PBEsol predicts that the (100) surface of TiMo (Cmmm) (9.4 Å film) has a mean nearest-neighbour distance of 2.585 angstrom, a slab thickness between the outermost nuclei of 7.715 angstrom and a minimum atomic pair distance r_min of 2.539 angstrom.
MACE-MPA-0 (machine-learned potential) gives strontium zinc oxysulfide (SrZnOS) (Cmcm) a ΔEf of -1.9 eV atom⁻¹.
r2SCAN gives Ta3Nb4W (Pmmm) a mean density of states in a window of roughly ±0.4 eV centred on EF of 1.210 states/eV per atom and a Ta3W5–Ta3Nb5 mixing energy (Pmmm endmembers as reference) of 14.79 meV/atom.
SevenNet-l3i5 (machine-learned potential) predicts that ScInAl2O6 (Imm2) has a cell volume per atom of 10 A^3/atom.
r2SCAN gives a (111) slab of palladium (Pd) (Fm-3m) (film thickness 4.5 Å) a mean density of states in a window of roughly ±0.2 eV centred on EF of 2.175 states/eV per atom.
MACE-MPA-0 (machine-learned potential) gives a neutral Al interstitial (Al_i) in MgCuAl2 (Cmcm) (vs. pure elements, 32 atoms/cell) an E_f of 1.8 eV.
PET-MAD-S 1.6 (machine-learned potential) gives Al6PAs5 (Pm) a cell volume per atom of 23 A^3/atom.
optB88-vdW gives an ultrathin sheet of 2H-niobium disulfide (P63/mmc) (3-layer stack) a work function φ of 6.4 eV.
PBEsol predicts that the Ba2AgSb (110) surface (Fm-3m) (film thickness 5.8 Å) has a mean nearest-neighbour distance of 3.354 angstrom, a slab thickness between the outermost nuclei of 2.920 angstrom and a minimum atomic pair distance r_min of 3.320 angstrom.
SevenNet-0 (machine-learned potential) predicts that the (10-10) surface of Mg3Zn2CdO6 (P31m) (5.0 Å film) has a surface formation energy of 1.1 J/m².
MACE-MPA-0 (machine-learned potential) gives ordered BiSb3Se0.5S5.5 (Pm) (remark: doubtful: it includes the strain energy of another functional's geometry) a ΔEf of -0.2 eV atom⁻¹.
LDA predicts that an ultrathin sheet of ordered TaS0.5Se1.5 (R3m) (2-layer stack) has a work function φ of 5.8 eV.